Simulation summary

According to Meep, on r²SCAN+rVV10, ZnSr$_2$Li$_2$ (C2/c) has a wire-grid extinction ratio at 365 nm of 6.6 dB and a wire-grid transmittance at 365 nm of 48 %.

According to Meep, on r²SCAN, Sc$_2$YO$_4$ (Cmcm) has a wire-grid extinction ratio at 365 nm of 0.8 dB and a wire-grid transmittance at 365 nm of 91 %.

According to Meep, on r²SCAN, InHgNa (Pnma) has a wire-grid extinction ratio at 365 nm of 23.8 dB and a wire-grid transmittance at 365 nm of 70 %.

At the Meep, on r²SCAN level, Pd$_4$Li$_3$Sb (I4/mmm) shows a wire-grid extinction ratio at 365 nm of 19.7 dB and a wire-grid transmittance at 365 nm of 63 %.

At the Meep, on r²SCAN level, Zr$_4$CN$_3$ (R-3m) shows a wire-grid extinction ratio at 365 nm of 7.0 dB and a wire-grid transmittance at 365 nm of 75 %.

At the Meep, on r²SCAN+rVV10 level, TiPbS$_2$ (R-3m) shows a wire-grid extinction ratio at 365 nm of 16.0 dB and a wire-grid transmittance at 365 nm of 66 %.

At the Meep, on r²SCAN with the gap of HSE06 level, IrSc$_2$O$_6$ (P4$_2$/mnm) shows a wire-grid extinction ratio at 365 nm of 17.1 dB and a wire-grid transmittance at 365 nm of 70 %.

According to Meep, on r²SCAN, Heusler InAg$_2$Gd has a wire-grid extinction ratio at 365 nm of 26.5 dB and a wire-grid transmittance at 365 nm of 66 %.

According to Meep, on r²SCAN+rVV10, Au$_2$SiTe$_2$Se (Imm2) has a wire-grid extinction ratio at 365 nm of 26.1 dB and a wire-grid transmittance at 365 nm of 66 %.

According to Meep, on r²SCAN, CaHg5In2 (I4/mmm) has a wire-grid extinction ratio at 365 nm of 22.9 dB and a wire-grid transmittance at 365 nm of 76 %.

At the Meep, on r²SCAN+U with the gap of HSE06 level, delafossite CuFeO2 (R-3m) shows a wire-grid extinction ratio at 365 nm of 11.0 dB and a wire-grid transmittance at 365 nm of 78 %.

According to Meep, on r²SCAN, Zn$_2$Sc$_5$Sb (Cmcm) (gap: HSE06, wavelength: 365, period: 100, width: 30, height: 150) has a wire-grid extinction ratio at 365 nm of 20.7 dB and a wire-grid transmittance at 365 nm of 65 %.